Computed values

We ran optPBE-vdW on NbMo2 in I4/mmm and found that its ΘD (elastic) is 414.4 K. We ran DFT-PBEsol on Sc2Ru3In in Cmmm and found that its ΘD (elastic) is 370.5 K. When CoPd7Pt in Imm2 is calculated with PET-OMat-S (machine-learned potential), the ΘD (elastic) is 286.0 K. We ran DFT-r2SCAN on Ta2O5 in C2/m (remark: doubtful: it relaxed to a cell whose proportions differ from the given one's by over 8%) and found that its ΘD (elastic) is 268.5 K. When La3AlS6 in R3 is calculated with DFT-r2SCAN, the ΘD (elastic) is 261.0 K. When ordered La4AlSbSe1.5S0.5 in C2/m is calculated with MACE-MPA-0 (machine-learned potential), the ΘD (elastic) is 223.6 K. When La3Pt3Ge in P-1 is calculated with DFT-PBEsol (remark: doubtful: it relaxed to a cell whose proportions differ from the given one's by over 8%), the ΘD (elastic) is 166.8 K. When Zr4C3O in Cmmm is calculated with DFT-HSE06, the ΘD (elastic) is 708.0 K. When ordered CuAlSe0.5Te1.5 in Cm is calculated with MACE-MPA-0 (machine-learned potential), the ΘD (elastic) is 228.3 K. When HfZrIrW3 in R3m is calculated with DFT-r2SCAN, the ΘD (elastic) is 299.0 K. When Ba2IrO3 in Immm is calculated with DFT-PBEsol, the ΘD (elastic) is 324.0 K. We ran DFT-r2SCAN on Sr2IrPtSn4 in Amm2 and found that its ΘD (elastic) is 214.2 K. When BaZnSe2 in Pnma is calculated with DFT-PBEsol, the ΘD (elastic) is 199.6 K. When Cu2HPS4 in P1 is calculated with DFT-r2SCAN, the ΘD (elastic) is 372.6 K. When Cd4MnS4Se in I-4 is calculated with DFT-PBEsol, the ΘD (elastic) is 215.0 K. When CdIn2SnP4 in I-42m is calculated with DFT-PBEsol, the ΘD (elastic) is 288.8 K. When Sc2CoP in Amm2 is calculated with DFT-PBEsol, the ΘD (elastic) is 482.0 K. We ran DFT-PBEsol on BaAgZn2 in R-3m and found that its ΘD (elastic) is 174.2 K. When V9Ir in C2/m is calculated with DFT-PBEsol, the ΘD (elastic) is 379.6 K. We ran DFT-PBEsol on ordered Mg0.4Cd0.2Zn0.4Te in I-4m2 and found that its ΘD (elastic) is 189.2 K. We ran DFT-PBEsol on VWAsP in Pmn21 and found that its ΘD (elastic) is 457.4 K. When TiMnRuAl in F-43m is calculated with DFT-PBEsol, the ΘD (elastic) is 493.1 K. When Cd2BiSbO6 in R3 is calculated with SevenNet-l3i5 (machine-learned potential), the ΘD (elastic) is 300.3 K. When Y3Ga2Sn2 in C2/m is calculated with DFT-HSE06, the ΘD (elastic) is 289.2 K.